Calculated properties

trigonal CoIn8 (P31m, trigonal), Pb-for-In substitution (PbIn) (next to 9 In), 1 out of 24 by vdW-DF-cx (remark: doubtful: it includes the strain energy of another functional's geometry) → substitutional energy 0.14 eV
monoclinic In4Al3P4As3 (Cm, monoclinic), S-for-P substitution (SP) (site 3 of 4), 1 out of 12 by r2SCAN+rVV10 (remark: doubtful) → substitutional energy 0.27 eV
hexagonal TaSe2 (P-6m2, hexagonal), Ru-for-Ta substitution (RuTa) (site 1 of 3), 1 out of 16 by rVV10 (remark: doubtful: the cells may differ in a second way, such as a distortion that only some of them made, so their differences needn't come from the stated change) → substitutional energy 0.62 eV
monoclinic Ru5PdGa6 (C2/m, monoclinic), Zn-for-Ga substitution (ZnGa) (next to 6 Ga, 1 Pd and 7 Ru), 1 out of 12 by PET-OMat-S (machine-learned potential) → substitutional energy 0.68 eV
chalcopyrite CuGaTe2 (I-42d, tetragonal), Au-for-Ga substitution (AuGa), 1 out of 8 by r²SCAN → substitutional energy 1.18 eV
Ta2WS5Se (Cm), Te substituting for S (site 3 of 3), 1 in 20 by SCAN+rVV10 (remark: doubtful: it includes the strain energy of another functional's geometry) → substitutional energy 1.44 eV
monoclinic HfCl2Br2 (P2/c, monoclinic), vanadium-for-Hf substitution, 1 out of 6 by r2SCAN+D3(BJ) → substitutional energy 3.53 eV
tetragonal PtCu2Al (I-4m2, tetragonal), Si-for-Al substitution (SiAl), 1 out of 8 by HSE (remark: doubtful: it includes the strain energy of another functional's geometry) → substitutional energy 0.87 eV
Pd14ZnAs (Amm2), Cu substituting for Pd (site 1 of 7), 1 in 28 by HSE (remark: doubtful: it includes the strain energy of another functional's geometry) → substitutional energy -0.36 eV
rhombohedral ordered YTe0.5Se0.5 (R3m, rhombohedral), Br-for-Se substitution (BrSe), 1 out of 7 by HSE → substitutional energy 2.33 eV
cubic TiNbV4 (F-43m, cubic), Zr-for-Nb substitution (Zr_Nb), 1 out of 4 by r²SCAN → substitutional energy 0.46 eV
orthorhombic MoPt2Si3 (Pmc21, orthorhombic), Ni-for-Pt substitution (NiPt) (10-fold site), 1 out of 8 by GGA-PBEsol → substitutional energy 0.48 eV
monoclinic Al6AsP5 (Cm, monoclinic), S-for-P substitution (SP) (site 2 of 3), 1 out of 15 by PET-OMat-S (machine-learned potential) → substitutional energy -0.33 eV
hexagonal Sc5Si3 (P63/mcm, hexagonal), Nb-for-Sc substitution (NbSc) (8-fold site), 1 out of 30 by r2SCAN+SOC (remark: doubtful: it includes the strain energy of another functional's geometry) → substitutional energy 0.50 eV
tetragonal Ta2Cr (I4/mmm, tetragonal), Sb-for-Cr substitution (SbCr), 1 out of 9 by r2SCAN+rVV10 → substitutional energy 0.28 eV
orthorhombic ordered In0.75Ga0.25P0.75As0.25 (Amm2, orthorhombic), Hg-for-Ga substitution (HgGa), 1 out of 4 by DFT-LDA (remark: doubtful: it includes the strain energy of another functional's geometry) → substitutional energy 1.43 eV